DFT results

| crystal | space group | functional | surface energy [J/m²] |
|---|---|---|---|
| (111) Ca1 Sn5 Sr2 surface | Cmcm | r2SCAN meta-GGA | 0.49 |